Formula; System; Theory; Remark; Result
interstitial H near the interface of nitrided SiO2 on the polar faces of 4H-SiC; 0.2 Å into the amorphous SiO2 from interface 2, the C face, (000-1), of 4H-SiC against nitrided SiO2, bonded to 1 N at charge +1, bonded to 1 C at charge -1; DFT (r2SCAN); "one site in one model; includes a wider rearrangement of the stack; its rebonding leaves an atom further out short of a bond; the same calculation in HSE06 missed its lab check"; effective correlation energy U (charge 0) 0.14 eV
regular O atom (as a self-trapping site) near the interface of amorphous HfO2 on amorphous InGaZn4O7; distance to interface 2 = 3.6 Å, in a-HfO2, Hf coordination number 3; TASK; "one site in one model; not converged with the cell's size; the same calculation in HSE06 missed its lab check"; effective correlation energy U (charge +1) 0.27 eV